Simulation summary

Within r2SCAN, a Mo–P defect pair (Mo<sub>W</sub>–P<sub>Se</sub>) in 2H-WSe<sub>2</sub> (2H polytype, experimental lattice constants, charge state -1) (remark: such values missed their lab check, which had only other elements) is found to have an initial-state ΔBE(W 4f) vs. defect-free crystal (single atom at r = 4.2 Å from defect center) of -0.32 eV.